Calculated properties

| Compound | Symmetry | Case | expt. | Functional | Remark | Result |
|---|---|---|---|---|---|---|
| V3C | - | thin (100)-oriented layer, about 8 Å thick, with W for the outermost V | - | HSE06 hybrid DFT | - | calculated band gap 0.00 eV |
| rhombohedral Sc4Ir3 | #166 | (0001) surface plane, 14.6 Å film | - | mBEEF | doubtful: it includes the strain energy of another functional's geometry | surface energy 1.08 J/m2 |
| W2B | I4/mcm | (101) surface, 3.6 Å film | - | GGA-PBEsol | - | surface energy 3.59 J/m2 |
| orthorhombic NbRh | #51 | Pt_{Rh} (site 2 of 2), 1 in 12 | - | PET-OMat-S (machine-learned potential) | - | substitution energy -0.57 eV |
| monoclinic NbW2Mo8 | #12 | Nb_{W}[0], 33-atom cell | - | GGA-PBEsol | - | density of states within about 0.4 eV of the Fermi level 0.550 states/eV per atom |
| tetragonal ScIn | #123 | Sc_{In}[0], 32-atom cell | - | r2SCAN meta-GGA | - | mean outward shift of the defect site's first shell of neighbours -0.004 Å; largest shift of a host atom 0.094 Å |
| CaSiN2 | I-42d | - | CaSiN2 (orthorhombic, Pbca): optical gap 4.16 eV (powder, diffuse reflection spectrum) | HSE06 hybrid DFT | - | calculated widest gap near the Fermi level 5.410 eV; calculated gap between filled and empty levels 5.410 eV |
| chalcopyrite MgSnSb2 | - | - | - | r2SCAN meta-GGA | - | hole mass (harmonic mean over directions) 0.148 m_e |